## SiI<sub>3</sub>OH(ads) → SiI<sub>3</sub>(ads) + OH(ads) on hexagonal MoSi<sub>2</sub>(10-11) (Si termination)
harmonic transition-state theory on r2SCAN+rVV10//rev-vdW-DF2 results
remark: the same calculation in rev-vdW-DF2 missed its lab check on barriers; the surface itself rearranges; an adsorbate has partly split
log10 of the backward rate constant in s⁻¹ (300 °C, per site at unit coverages): -5.3

## α-cristobalite SiO2(101) with 4.9 single silanols per nm², band of the bend of OH bonded to Mo (one mode per cell) at the reacting site before the step O-MoCl3(OH)* + H2O → O-MoCl2(OH)2* + HCl (earlier: MoCl5 binds at O-H and loses Cl as HCl, then H2O replaces the grafted group's Cl with OH, releasing HCl), 1.6 nm² cell
DFT (PBEsol) results
remark: not checked against measurements
infrared intensity (per cell, field normal to the surface): 2.0 km/mol

## Br-loss step SiBr<sub>2</sub>N(CH<sub>3</sub>)<sub>2</sub>* → SiBrN(CH<sub>3</sub>)<sub>2</sub>* + Br* on the ScSi(010) slab (Sc/Si-terminated, bulk cell edges c < a < b)
r2SCAN+rVV10//rev-vdW-DF2 results
remark: the same calculation in rev-vdW-DF2 missed its lab check; a reactant or product has no intact minimum; further bonds break past the saddle
activation barrier from the adsorbed reactant: 0.17 eV

## Si vacancy with added H near the interface of pseudomorphic Si0.75Ge0.25 on Si(001), distance from interface 1 into the Si: 3.4 Å
r2SCAN meta-GGA results
remark: one site in one model; one charge is only metastable; the same calculation in HSE06 missed its lab check
transition level above valence band of Si0.75Ge0.25 (+1/0): -0.17 eV
transition level above valence band of Si0.75Ge0.25 (-1/-2): 0.72 eV

## bare copper (111) substrate, band of the antisymmetric Mo-C stretch of C bonded to Mo and O (3 modes per cell) at the reacting site after the step Mo(CO)6 → Mo(CO)5* + CO*, 0.9 nm² supercell
DFT (PBEsol) results
remark: such values missed their lab check in r2SCAN+rVV10; the product may have lower forms
harmonic wavenumber (intensity-weighted mean): 400 cm-1

## bixbyite In2O3 (Ia-3), N on O's site next to a vacancy of O, net spin 1 μB at charge +2 and 0 μB at charge +1, in a metastable form at charge +2
DD-r2SCAN results
remark: one charge is never the lowest (negative U); such barriers missed their lab check, and real ones can be far lower
classical capture barrier from the configuration-coordinate curves (electron capture at charge +2): 0.16 eV
Marcus capture barrier (electron capture at charge +2): 0.21 eV

## single Mo adatom on the W_0.75Sb_0.25 top layer of W(110)
r2SCAN+rVV10 results
remark: the added element's arrangement is assumed
Bader charge (at the easiest hop's saddle): 0.11 e
magnitude of its Hirshfeld spin moment (at the easiest hop's saddle): 0.51 μB

## the aqueous cleavage of the Si-Si bond of SiH(OH)-Si on an edge of a ten-atom cage cut from silicon and capped with H, as on a (100) face (a cluster model of silicon) by F⁻ with NH4⁺, 3 further explicit waters, etchant at 1 mol/L, its parts already together, associative path
ωB97M-V/C-PCM//B3LYP-D4 results
remark: this method missed its lab check
Gibbs energy of the product complex relative to the separated reactants (25 °C): -48.0 kJ/mol

## wurtzite GaN (P6<sub>3</sub>mc, No. 186), Si–Mn complex (SiGa–MnGa), charge +1, Cs symmetry, local vibrational mode: the 2nd highest of 8
r2SCAN meta-GGA results
remark: may lie within the host's longitudinal optical band
isotope shift of the harmonic wavenumber (³⁰Si in place of ²⁸Si at the defect's Si): -6.4 cm-1

## In-Zn-O in the amorphous phase (In:Zn at. ratio 5:1), In atom (bonded to 6 O; 3.82 Å from the defect) at interstitial H (charge -1; as H on metal; nearest metals In at 1.8 Å, Zn at 1.9 Å, In at 2.8 Å, Zn at 2.9 Å and In at 2.9 Å)
HSE06 on r2SCAN geometries results
remark: such values missed their lab check, which had only other elements; a learned potential made the glass; usually not the lowest form at this charge; the sign means little, as η is near 1
quadrupole coupling C_Q of ¹¹⁵In: 166 MHz

## gaseous YEt(OH), name: ethyl(hydroxo)yttrium
ωB97M-V//ωB97X-D3(BJ) results
remark: not checked against measurements
adiabatic ionization energy (the cation is rearranged): 5.25 eV

## hydrolysis by water of the Si-Si bond of SiF<sub>3</sub>-SiF<sub>3</sub> in aqueous solution (cluster model of silicon), in neat water with 3 additional explicit waters, associative route
ωB97M-V/SMD//B3LYP-D4 results
remark: this method missed its lab check; the change with temperature is unreliable
Gibbs energy barrier at 80 °C (largest rise from the reactants or any minimum reached first): 49.9 kJ/mol
log10 of the Eyring rate per bond in s⁻¹ (80 °C, in pure water): 5.5
Gibbs energy barrier at 160 °C (largest rise from the reactants or any minimum reached first): 50.6 kJ/mol
log10 of the Eyring rate per bond in s⁻¹ (160 °C, in pure water): 6.9

## InGaZnO<sub>4</sub> (P2/m, No. 10), O–Hf complex (O<sub>i</sub>–Hf<sub>In</sub>), ordered cation arrangement, at the In site with 6 O nearest neighbours, mean distance 2.19 Å, net magnetization 1 μB in charge state +2 and 0 μB in charge state +1
HSE06 hybrid DFT results
remark: such energies were too low in their lab check
vertical emission energy if radiative (electron capture at charge +2): 0.97 eV
vertical photoionization energy (hole release from charge +2): 2.05 eV

## monoclinic ZrO<sub>2</sub>, Ga–C complex (GaZr–CO), ground-state configuration in each charge state
DD-r2SCAN results
remark: not checked against measurements
relaxation volume (charge +2, Fermi level at the valence band top): 0.7 Å³
relaxation volume (charge +2, Fermi level at the conduction band bottom): 1.4 Å³

## amorphous In-Ga-Zn-O (In:Ga:Zn = 1:2:1), O atom (neighbours Ga at 1.86 Å (which has 4 O), Ga at 1.86 Å (5 O), In at 2.25 Å (6 O)), no defects, quench #7, broadening = 1 eV, energy calibrated to expt. ZnO peak
r2SCAN with a full core hole results
remark: such values missed their lab check; a learned potential made the glass
onset of the O K-edge absorption (where the cross-section reaches 0.25 Mb): 532.32 eV
centroid of the O K-edge absorption (over 528 to 548 eV): 538.64 eV
peak energy of the O K-edge absorption (1st of 2 peaks): 533.7 eV
peak energy of the O K-edge absorption (2nd of 2 peaks): 537.4 eV

## In-Zn-O in the amorphous phase (In:Zn at. ratio 1:1), O atom (bonded to 1 In and 3 Zn; 3.92 Å from the defect) at an O vacancy with one H 4.6 Å away (charge -1; as H on metal; the missing O was bonded to 3 In and 1 Zn; the metals nearest to the vacant site are In at 1.7 Å, In at 2.3 Å, In at 2.5 Å, In at 2.5 Å and Zn at 3.5 Å)
r2SCAN meta-GGA results
remark: not checked against measurements; a learned potential made the glass; it may ionize in a larger cell; metals trap two of the electrons, and in HSE06 such forms are almost never as stable as charge +1; without the cell's charged background, about 0.2 eV higher per unit of positive charge; with the core hole its sign may differ
initial-state O 1s binding-energy shift (relative to its element's mean in the defect-free film): -0.44 eV
initial-state O 1s binding-energy shift (relative to the same atom without the defect): -0.05 eV